Computed values

| Compound | Space group | Case | Method | Remark | Result |
|---|---|---|---|---|---|
| 4H-silicon carbide | P6₃mc | C-on-Si antisite defect neighboring a vanadium atom occupying a Si lattice site, 4H polytype, charge 0, spin 1/2, on the quasi-cubic site of Si and the quasi-cubic site of Si, about C1 symmetry, nucleus: Si with 4 C at 1.87 to 1.89 Å, 3.15 Å from the atom with the most spin | DD-PBE0 on HSE06 geometries | the isotropic part lacks core polarization | A_iso(²⁹Si) -25.6 MHz; anisotropic ²⁹Si hyperfine constant b (A∥ = a + 2b) -1.93 MHz |
| protolytic cleavage of a ligand from TiI₄ by CH₃C(O)OH yielding Ti(CH₃C(O)O)I3 and HI in the gas phase | - | - | ωB97X-D3(BJ) | - | activation entropy at 298 K and 1 bar relative to the separated reactants on the singlet surface -158.5 J/(mol K); ZPVE term in the enthalpy barrier for the singlet channel with respect to infinitely separated reactants -12.0 kJ/mol |
| interstitial O near the interface of SiO₂ on the polar faces of Al₀.₂₅Ga₀.₇₅N | - | 0.3 Å into the amorphous SiO2 from interface 2, the N face, (000-1), of Al0.25Ga0.75N against SiO2, bonded to 1 Ga + 1 O + 1 Si at charge +2, bonded to 1 Ga + 1 Si at charge -2 | HSE06 | one site in one model; one charge is only metastable; the defect moves or rebonds away from this site; this method missed its lab check | energy of the +2/+1 transition level relative to the valence-band edge of Al₀.₂₅Ga₀.₇₅N -0.34 eV; (+2/+1) charge transition level below the CBM of Al₀.₂₅Ga₀.₇₅N 4.06 eV; (+2/+1) charge transition level above the VBM of amorphous SiO₂ 0.51 eV; energy from the +2/+1 transition level up to the amorphous SiO₂ CBM 6.96 eV |
| NH adsorbed on Al/Ru-terminated RuAl(110) | - | - | r²SCAN+rVV10//rev-vdW-DF2 | the same calculation in rev-vdW-DF2 missed its lab check; the slab's lower magnetic state isn't used | formation energy (reference species: NH₃(g), H₂(g)) -0.63 eV |
| gas-phase removal of the pyridine ligand from W(CO)₅(py) to give bare W(CO)₅ | - | py: pyridine | PBE0-D3(BJ)//ωB97X-D3(BJ) | not checked against measurements | bond strength (BDE, 0 K) 1.66 eV |
| Si₂₂C₂₂O₃₃H₆₆ supercell representing low-k OSG (SiCOH) with one terminal methyl per Si | - | reaction Si-O + H2S → Si-SH + H-O of one molecule with one Si-O bond, at the bond with the most stable TS found | PBE0-D3(BJ) on r²SCAN+rVV10 geometries | barely checked against measurements; the glass is a bond-switching model; probably about 0.2 eV too low, to judge by coupled cluster on molecules | ΔE‡ relative to the molecule's lowest minimum beside the bond 1.74 eV |
| single tungsten adatom at an A-type step, with its square microfacet, on Rh(111) | - | - | RPBE | the same calculation in r2SCAN+rVV10 missed its lab check on barriers; the adatom is metastable, as it's lower once it enters or rearranges the surface | upper-terrace diffusion barrier (hopping) 0.412 eV; ledge diffusion barrier, hopping at the foot of the step 0.857 eV; descent saddle-point energy for the hop mechanism, relative to the upper-edge adsorption site 1.278 eV; additional step-edge barrier for hopping down, taken as descent saddle energy minus terrace saddle energy 0.991 eV; activation energy for step descent via the exchange mechanism, starting at the upper edge 0.188 eV; Ehrlich–Schwöbel barrier via atomic exchange (saddle-point energy at the step minus that on the terrace) -0.098 eV |
| amorphous In-Ga-O with In:Ga = 3:1 | - | O atom (bonded to 3 In and 1 Ga at 2.04 to 2.24 Å), pristine structure from quench run 6 | r²SCAN with semicore states | such values missed their lab check; a learned potential made the glass | ¹⁷O quadrupole coupling C_Q (eQV_zz/h) -2.55 MHz |
| alpha-alumina | - | Ga-Ga pair (Ga_Al–Ga_Al), charge +1, spin 1/2, about C1 symmetry, nucleus: Al with 6 O at 1.85 to 1.97 Å, 3.31 Å from the atom with the most spin | HSE06 | the sign means little, as η is near 1 | ²⁷Al quadrupolar coupling constant 1.96 MHz; η_EFG 1 |
| amorphous Ga-Zn oxide (Ga:Zn = 1:5) | - | Zn atom (bonded to 4 O at 1.94 to 2.04 Å) (the higher in coupling of 2 such), defect-free, quenched sample 6 | r²SCAN with semicore states | such values missed their lab check; a learned potential made the glass | electric quadrupole interaction constant C_Q(⁶⁷Zn) 17.1 MHz |
| hexagonal gallium nitride | - | Li-Mn pair (Li_Ga–Mn_Ga), charge 0, Cs symmetry, local vibrational mode: the 2nd highest of 7, mostly of atoms other than the defect's Li | r2SCAN | may lie within the host's longitudinal optical band | ν_harm 752 cm^-1 |
| an intermediate of the gas-phase reaction Ru(EtCp)(dmpd) + Si(NH2)4 → Ru(EtCp)(NH2) + Si(NH2)3(CH(C(CH2)(CH3))2) | - | singlet, with both the old and the new bonds; second reactant: a molecular model of an amino group; surface modeled: silicon nitride; dmpd: 2,4-dimethylpentadienyl | ωB97M-V//ωB97X-D3(BJ) | not checked against measurements | ΔH(298 K) relative to separated reactants 101.9 kJ/mol |
| baddeleyite-type hafnium oxide | - | Lu-vacancy pair (Lu_Hf–Vac_O), energetically preferred configuration in each charge state | HSE06 | its two charges lie on unlike sites or axes; not checked against measurements | (+1/0) thermodynamic transition level above the valence band edge 3.91 eV; dε(+1/0)/dP, referenced to the VBM -6 meV/GPa; d[EC − ε(+1/0)]/dP 7 meV/GPa |
| titanium disilicide (TiSi₂) | Cmcm | bound B–vacancy pair, with the vacancy on the Ti site, | RPBE on rescaled r²SCAN geometries | not checked against measurements | log₁₀(N_vac/N_host) for a trapped B fraction of 0.5 at T = 100 °C -12.6; log₁₀(N_vac/N_host) for a trapped B fraction of 0.5 at T = 400 °C -7.7; log₁₀(N_vac/N_host) for a trapped B fraction of 0.5 at T = 800 °C -5.4 |
| β-Si3N4(0001) with 6.0 OH and 6.0 NH per nm² | - | surface O atom (bonded to H and Si, and to Al of the adsorbate; donating an H bond to N; 0.1 Å below the adsorbate-free surface's top heavy atom) beside intact adsorbed AlEt3, coverage 0.67 per nm² | r²SCAN ΔSCF on r²SCAN+rVV10 geometries | its lab check passed, but had no case like this; the surface is metastable, as it has a lower form | EB(O 1s) (adsorbate-free surface E_vac = 0, calibrated to one experimental line) 538.37 eV |
| diamond(111), with one H on each top C atom | - | ordered monolayer of the alkyne C14H26 (C-H* + R-C≡CH → C-CH=CHR*, R = dodecyl), 3.65 molecules per nm², 1 per cell | optB88-vdW on rev-vdW-DF2 geometries | not checked against measurements | average reaction energy per adsorbate (uncoated surface and gas as reference, negative = favourable) -2.50 eV |
| 1L GaInS₃ (α-In₂Se₃ prototype, bottom→top S-Ga-S-In-S) | - | relaxed from a polar seed structure with metal-anion tetrahedra below and octahedra above | PBEsol | not checked against measurements | VB edge position relative to E_vac on the upper side -6.839 eV; conduction band minimum relative to the top vacuum level -5.913 eV |
| α-cristobalite-type SiO₂(101) with a surface OCH₃ concentration of 4.9 × 10¹⁸ m⁻² | - | C atom (in C2H5S; bonded to 2 H, C and S) of reacted EtSH (split into C3H8S (with CH3 from the slab, with no bond to the surface) and H (on O)), θ = 0.61 nm⁻² | PBEsol ΔSCF on r²SCAN+rVV10 geometries | not checked against measurements; other products may be lower | ΔEB(C 1s) vs. C bonded to 2 H, C and S in the free CH3CH2SH molecule -1.21 eV |
| amorphous In-Ga-O with In:Ga = 1:1 | - | O atom (bonded to 1 In and 2 Ga; 3.98 Å from the defect) at interstitial H (charge +1; as a hydroxyl; nearest metals Ga at 2.5 Å, In at 2.6 Å, In at 2.9 Å, Ga at 3.1 Å and Ga at 3.2 Å) | LAK on r²SCAN geometries | such values missed their lab check; a learned potential made the glass | ¹⁷O quadrupole coupling C_Q (eQV_zz/h) 6.26 MHz |
| amorphous In-Ga oxide (In:Ga = 1:5) | - | O atom (bonded to 1 In and 2 Ga; 2.35 Å from the defect) at an O vacancy (charge 0; the missing O was bonded to 3 Ga; nearest metals Ga at 1.5 Å, Ga at 1.6 Å, Ga at 2.3 Å, In at 3.5 Å and Ga at 3.7 Å) | HSE06 on r²SCAN geometries | such values missed their lab check; a learned potential made the glass | ¹⁷O quadrupole coupling C_Q (eQV_zz/h) 2.81 MHz |
| germanium (Ge) | Fd3̄m | interstitial silver atom at a 30° Shockley partial dislocation, Burgers vector 1/6⟨112⟩, line along ⟨110⟩, glide plane (111), core structure: glide set, with its core atoms paired along the line, one defect per 16.1 Å of line | r2SCAN | this method missed its lab check in Si | binding energy to the dislocation (positive = attractive) at a Fermi level 0.09 eV above the VBM 1.15 eV; binding energy to the dislocation (positive = attractive) at a Fermi level 0.23 eV above the VBM 1.15 eV |
| rutile titanium dioxide | - | Rh atom occupying a Ti lattice site (Rh_Ti), charge +1, spin 1, about Cs symmetry, nucleus: O with 2 Ti at 1.95 to 1.96 Å and 1 Rh at 1.99 Å, 1.99 Å from the atom with the most spin | r²SCAN on HSE06 geometries | - | electric quadrupole interaction constant eQV_zz/h of O-17 -3.87 MHz; spin density integrated over the atom's Voronoi cell 0.069 electrons |
| 2H-WSe2 | P63/mmc | Cl on Se's site next to N on Se's site, 2H polytype, at the measured lattice, charge 0, C3v symmetry, atom: the defect's Cl, with 3 W and 1 N as neighbours | r2SCAN | - | ωE (stiffest axis, all other atoms clamped) 277 cm^-1; single-atom vibrational frequency along the axis of intermediate stiffness with all other atoms frozen 212 cm^-1; lowest principal Einstein frequency of the atom with the rest of the lattice held fixed 212 cm^-1 |
| zinc-blende gallium phosphide | - | N-Si pair (N_P–Si_Ga), energetically preferred configuration in each charge state | HSE06 | not checked against measurements | defect relaxation volume in charge state -1 at EF = E_VBM -19.9 Å³; ΔV_rel (q = -1, EF = EC) -16.7 Å³; lowest (most negative or least positive) strain derivative of the formation energy among defect orientations, (001) biaxial tension, charge state -1, Fermi level at the valence band maximum 94 meV/%; largest (most positive) strain derivative of the formation energy among defect orientations, (001) biaxial tension, charge state -1, Fermi level at the valence band maximum 186 meV/%; minimum ∂E_form/∂ε over orientations, uniaxial tension along [110] with lateral relaxation, charge state -1, Fermi level at Ev -35 meV/%; strain coefficient of the formation energy (tension positive) for uniaxial loading along [110] with free lateral relaxation, most positive over orientations, charge -1, Fermi level at EV 127 meV/% |
| process Hf(NH)Cl₂(a) → Hf(HCl)NCl(a) at the Hf/N-terminated HfN(100) surface | - | - | RPBE//rev-vdW-DF2 | - | forward barrier Ea,fwd, referenced to the adsorbed reactant 2.84 eV |
| CHOH* on C₂H₅-precovered Ru(0001), 4.9 C₂H₅ nm⁻² | - | in-plane cell area 1.02 nm² | r²SCAN+rVV10//rev-vdW-DF2 | the same calculation in rev-vdW-DF2 missed its lab check on clean surfaces; the layer rearranges into a higher form than its reference, and a lower one may exist; an adsorbed state may be short-lived; the layer has a lower arrangement that the search missed; the search may have missed a lower arrangement of the layer | formation energy E_f with respect to gaseous CH₄, H₂O and H₂ 1.69 eV; shift in adsorption energy vs. the clean surface (positive if weaker) 0.50 eV |
| CH₃OH* → CH₃* + OH* on Al-terminated NiAl(100) | - | - | rev-vdW-DF2 | this method missed its lab check | forward barrier Ea,fwd, referenced to the adsorbed reactant 0.99 eV; transition-state energy referenced to the vapor-phase reactant -0.04 eV |
| amorphous 10:1:1 indium-gallium-zinc oxide | - | O atom (bonded to 3 In and 1 Ga; 3.77 Å from the defect) at interstitial H (charge +1; as a hydroxyl; nearest metals Zn at 2.5 Å, In at 2.7 Å, In at 2.8 Å, In at 2.8 Å and In at 3.4 Å) | r2SCAN | such values missed their lab check; a learned potential made the glass | ¹⁷O quadrupole coupling C_Q (eQV_zz/h) 3.28 MHz; quadrupolar asymmetry 0.45 |
| ceria (CeO₂) | - | Rh atom occupying a Ce lattice site (Rh_Ce) | r2SCAN | - | Bader charge on Rh for defect charge state q = +5 1.88 e; Bader charge on Rh for defect charge state q = +4 1.71 e; Bader charge on Rh for defect charge state q = +1 1.74 e; Bader charge on Rh for defect charge state q = 0 1.64 e; Bader charge on Rh for defect charge state q = -1 1.41 e; Bader charge on Rh for defect charge state q = -3 0.80 e |
| Si vacancy plus 4 H atoms near the interface of Si₃N₄ on an Si(001) substrate | - | 3.8 Å on the silicon side of interface no. 1 | HSE06 | one site in one model; not checked against measurements | binding energy against dissociation into 4 free H atoms (positive = bound), with charge +1 conserved 11.37 eV |
| gaseous CuI2 | - | name: copper diiodide | G0W0@ωB97X-D3(BJ)//ωB97X-D3(BJ) | not checked against measurements | IE of occupied level 7, numbered from the top with degenerate levels merged 10.7 eV; IE of occupied level 8, numbered from the top with degenerate levels merged 10.9 eV; IE of occupied level 9, numbered from the top with degenerate levels merged 11.0 eV; IE of occupied level 10, numbered from the top with degenerate levels merged 12.0 eV; IE of occupied level 11, numbered from the top with degenerate levels merged 12.3 eV; IE of occupied level 12, numbered from the top with degenerate levels merged 12.4 eV |
| tetragonal SrTiO3 | I4/mcm | Au on Ti's site, net spin 1 μB at charge -2 and 0 μB at charge -3 | r2SCAN | one charge is never the lowest (negative U); depends on the cell's size; may include a distortion of the host itself | offset ΔQ of the potential energy curve minima for charge states -2 and -3 15.63 amu^½ Å; maximum displacement of any atom between the q = -2 and q = -3 geometries 0.93 angstrom |